First-principles data

Within HSE06 on r2SCAN geometries, an O atom (bonded to 1 In and 2 Ga; 2.71 Å from the defect) at interstitial H (charge -1; as H on metal; nearest metals Zn at 1.5 Å, Ga at 2.5 Å, Ga at 2.7 Å, In at 2.9 Å and Ga at 3.0 Å) in amorphous InGaZnO₄ quenched at 3 K/ps (remark: such values missed their lab check; a learned potential made the glass; usually not the lowest form at this charge; includes a lasting rearrangement of the glass) is found to have a NQCC C_Q for ¹⁷O of 5.87 MHz.